Simulation summary

MgFeF6 (R-3) was studied in BLYP, where its magnetization M equals 0.4 Bohr magnetons per atom.
Within PET-MAD-S 1.6 (machine-learned potential), Al4NPSb2 (R3m) (remark: without LO-TO splitting) is found to have a highest phonon wavenumber at q = 0 (without LO–TO splitting) of 712 cm⁻¹.